Calculated properties

SiClF3 adsorbed on Si-terminated NiSi2(111) by rev-vdW-DF2 (remark: this method missed its lab check on binding energies) -> adsorption Gibbs free energy ΔG_ads(T, p) at T = 200 °C and p = 10 Pa, harmonic approximation 0.90 eV, adsorption Gibbs free energy ΔG_ads(T, p) at T = 300 °C and p = 10 Pa, harmonic approximation 1.13 eV, adsorption Gibbs free energy ΔG_ads(T, p) at T = 400 °C and p = 10 Pa, harmonic approximation 1.35 eV
Al(N(CH3)2)(CH3)2 adsorbed on Mo(321) by r2SCAN+rVV10//rev-vdW-DF2 (remark: the same calculation in rev-vdW-DF2 missed its lab check on binding energies; some starts fell apart, so it may be short-lived) -> adsorption Gibbs free energy ΔG_ads(T, p) at T = 200 °C and p = 10 Pa, harmonic approximation -1.95 eV, adsorption Gibbs free energy ΔG_ads(T, p) at T = 300 °C and p = 10 Pa, harmonic approximation -1.64 eV, adsorption Gibbs free energy ΔG_ads(T, p) at T = 400 °C and p = 10 Pa, harmonic approximation -1.33 eV